DFT results

| crystal | case | method | remark | mean internuclear distance r of the bonds taking part in the stretch [angstrom] |
|---|---|---|---|---|
| otherwise H-covered Si(110) | band of the Ge-Si stretch of SiH3 bonded to Ge (2 modes per cell) at the reacting site after the step Si2H6(g) → SiH3* + SiH3* (at two bonded surface atoms (bare Ge and bare Ge)), 1.3 nm² cell | DFT (PBEsol) | the product may have lower forms | 2.393 |
| α-cristobalite SiO2(101) with 4.9 single silanols per nm² | band of the antisymmetric N-C stretch of CH3 bonded to N (mixed with the rock of CH3 bonded to N; bend of OH bonded to Si; the lower in wavenumber of 2 such; one mode per cell) at the reacting site before the step O-Hf(C5H5)(NMe2)2* → O-HfH(C5H5)(NMe2)* + MeN=CH2 (earlier: HfCp(NMe2)3 binds at O-H and loses NMe2 as HNMe2), 1.6 nm² cell | DFT (PBEsol) | - | 1.463 |